Computed values

formula	theory	work of separation [J/m²]	shortest distance across [Å]	interface dipole [eV]
hexagonal CdS (10-10)/AlSb (110) interface	r2SCAN+rVV10	0.54	2.34	0.35